Calculated properties

DFT-r2SCAN run on CdMnCl4, nanosheet, uniaxially strained in-plane by +2%, normal to a shortest lattice vector finished: maximum local spin moment = 4.426 μ_B
DFT-PBE run on Li2HfWO6 (space group R3) finished: cell length a = 5.207 Å, cell parameter along the c axis = 13.94 Å, crystallographic density Dx = 7.186 g/cm³, mean NN distance = 1.966 Å, minimum first-shell distance around Hf = 2.015 Å, longest Hf bond length in the first coordination shell = 2.160 Å